Simulation summary

Task: estimate the DFT-r2SCAN result for Mo$_6$GaGe (#200).
Answer: DOS within ~0.4 eV of E$_F$ 0.451 states/eV per atom, G$_H$ 129.2 GPa, isotropic Young's modulus in the Voigt–Reuss–Hill (VRH) scheme 330.4 GPa, ω$_{max}$(Γ) of the simulation cell 264.1 cm⁻¹, ΔH$_{mix}$ relative to Mo$_3$Ge (Pm$\bar{3}$n) and Mo$_3$Ga (Pm$\bar{3}$n) -9.395 meV atom⁻¹ and polycrystalline Poisson's ratio ν (Hill average) 0.279